monoclinic ordered HfS1.4Se0.6 (Cm), 2D form, 1 layer by HSE06+D3(BJ) -> conduction band minimum below the vacuum level 4.83 eV
orthorhombic BaNCOI (Pnma), (001)-oriented surface, 5.9 Å film by HSE06 -> conduction band minimum below the vacuum level 1.83 eV
lead fluoride (PbF3), (001) thin film, about 9 Å thick, with Cl for the outermost F by HISS -> conduction band minimum below the vacuum level 5.09 eV
InAl2NP2 (I-4m2), (100) surface, 9.4 Å film by GGA-PBEsol -> conduction band minimum below the vacuum level 4.28 eV
Ni2Se3S (C2/m), sheet, 1 layer by HSE06+D3(BJ) -> conduction band minimum below the vacuum level 4.90 eV
tetragonal ordered Sc0.5Al0.5N (P4/nmm), (100)-oriented surface, 12.3 Å film by GGA-PBEsol -> conduction band minimum below the vacuum level 3.22 eV
trigonal potassium rhodium selenide (KRhSe2) (P-3m1), (10-10)-oriented surface, 9.9 Å film by HSE06 -> conduction band minimum below the vacuum level 3.41 eV
trigonal Al4PAsSb2 (P3m1), (11-20)-oriented surface, 4.1 Å film by r²SCAN -> conduction band minimum below the vacuum level 3.67 eV
ordered Rb0.2K0.8F, (110) thin film, about 11 Å thick ({321} on the underlying cubic axes), with Cs for the outermost K by r²SCAN -> conduction band minimum below the vacuum level 0.39 eV
trigonal K3Cl2I (P-3m1), (11-20)-oriented surface, 6.9 Å film by N12-SX -> conduction band minimum below the vacuum level 1.40 eV
ordered Ba0.8Ca0.2Te, (11-20) thin film, about 10 Å thick ({110} on the underlying cubic axes), with Pb for the outermost Ba by MS-PBEl -> conduction band minimum below the vacuum level 4.08 eV
cubic Ba2CdTeO6 (Fm-3m), (110)-oriented surface, 5.9 Å film by HISS+SOC -> conduction band minimum below the vacuum level 3.87 eV
monoclinic ScBi2SbSe6 (Cm), 2D form, 1 layer by r²SCAN (remark: doubtful) -> conduction band minimum below the vacuum level 4.75 eV
orthorhombic GaSBr (Pmn21), 2D form, 2 layers by LDA -> conduction band minimum below the vacuum level 4.09 eV
Na5HCl4 (R-3m), (11-20) surface, 5.8 Å film by r²SCAN -> conduction band minimum below the vacuum level 1.28 eV
monoclinic barium tin niobium oxide (BaSnNb2O8) (C2/m), (110)-oriented surface, 10.0 Å film by r2SCAN+SOC -> conduction band minimum below the vacuum level 2.52 eV
orthorhombic bismuth trifluoride (BiF3) (Pnma), (100)-oriented surface, 9.8 Å film by HSE06 -> conduction band minimum below the vacuum level 2.55 eV
rhombohedral rubidium lithium yttrium chloride (RbLi2YCl6) (R-3), (11-20)-oriented surface, 9.7 Å film by HISS -> conduction band minimum below the vacuum level 2.12 eV
orthorhombic ordered Mg0.4Cd0.6Te (Imm2), (100)-oriented surface, 4.6 Å film by GGA-PBEsol -> conduction band minimum below the vacuum level 3.29 eV
monoclinic thallium zirconium selenide (Tl4ZrSe4) (C2/m), 2D form, 1 layer by TM -> conduction band minimum below the vacuum level 3.26 eV
Ge5Si (P-62m), (10-11) surface, 8.8 Å film, hydrogen-capped by LDA -> conduction band minimum below the vacuum level 3.53 eV
hexagonal strontium gold phosphide (SrAuP) (P-6m2), (11-20)-oriented surface, 8.6 Å film by r²SCAN -> conduction band minimum below the vacuum level 3.08 eV
rhombohedral cesium thallium oxide (CsTlO2) (R-3m), (11-20)-oriented surface, 5.3 Å film by HSE06 -> conduction band minimum below the vacuum level 1.91 eV
orthorhombic Cd3ZnS2Se2 (Amm2), (010)-oriented surface, 10.5 Å film by r²SCAN -> conduction band minimum below the vacuum level 3.72 eV
InGa3PAs3 (P1), (010) surface, 6.0 Å film by LDA -> conduction band minimum below the vacuum level 4.97 eV
Ga3NPSb (Cm), (010) surface, 7.5 Å film by r2SCAN+SOC -> conduction band minimum below the vacuum level 3.68 eV
monoclinic magnesium cadmium zinc oxide (MgCd2ZnO4) (C2/m), (010)-oriented surface, 7.9 Å film by r²SCAN -> conduction band minimum below the vacuum level 4.57 eV
VTeSe4, 2D form by SCAN+rVV10 -> conduction band minimum below the vacuum level 4.96 eV
InSiTe3, neutral point defect V_In in a sheet, 30-atom cell by HSEsol (remark: doubtful: the run may have ended in a false, metastable or unconverged electronic or spin state) -> conduction band minimum below the vacuum level 5.59 eV
Ag3MnF7 (Cm), (010) surface, 3.5 Å film by HSE03 (remark: doubtful: this k-mesh is coarse for a metal) -> conduction band minimum below the vacuum level 4.57 eV
monoclinic cadmium mercury telluride (Cd2HgTe3) (Cc), (010)-oriented surface, 20.7 Å film by r²SCAN -> conduction band minimum below the vacuum level 4.38 eV
Mg2TaN3 (C2/c), (110) surface, 5.0 Å film by GGA-PBEsol -> conduction band minimum below the vacuum level 2.63 eV